DFT results

AlN (0001) surface, H-covered, neutral As atom on N's site, 3/4-monolayer H on the top-layer atoms, 1.00 nm² in-plane cell / rev-vdW-DF2//r²SCAN+rVV10 (remark: r2SCAN+rVV10 missed its lab check; includes a rearrangement of the surface) / segregation energy from the sixth atomic layer to the second atomic layer (negative if favourable): -2.95 eV / segregation energy from the sixth atomic layer to the fourth atomic layer (negative if favourable): -0.58 eV
Cl-covered Ge(110), neutral N atom on Ge's site, 1.36 nm² cell / HSE06-D3(BJ)//r²SCAN+rVV10 (remark: r2SCAN+rVV10 missed its lab check; includes the strain of a crowded layer; its electronic state is in doubt) / E(layer 2) − E(layer 6): -0.84 eV